DFT results

| formula | symmetry | system | functional | calculated E_g (direct) [eV] |
|---|---|---|---|---|
| GaIn3P2As2 | Cm, no. 8 | -1.6% equibiaxial strain in (010) | HSE06 hybrid DFT | 0.828 |